ferroelectric orthorhombic hafnium(IV) oxide, vacancy-H pair (V<sub>Hf</sub>–H<sub>i</sub>) by DFT (r2SCAN) (remark: the host may rearrange around v_Hf–H_i(+1); v_Hf(0) can rearrange into a lower defect; the host may rearrange around v_Hf(0); v_Hf can rearrange into a lower defect) -> complex binding energy for V<sub>Hf</sub><sup>0</sup> + H<sub>i</sub><sup>+1</sup> → (V<sub>Hf</sub>–H<sub>i</sub>)<sup>+1</sup> (positive if bound) 1.34 eV